Calculated properties

DFT-r2SCAN run on orthorhombic PdCo in Cmcm, (130)-oriented surface finished: surface energy = 1.81 J/m²
DFT-r2SCAN run on InGaSnO5 in P2/m, (10-2) surface finished: surface energy = 0.99 J/m²